DFT results

formula	symmetry	theory	ΔEf [eV per atom]
Si2CGe	#160	PET-MAD-S 1.6 (machine-learned potential)	0.29
CoNiGe2	#31	DFT (PBE)	-0.27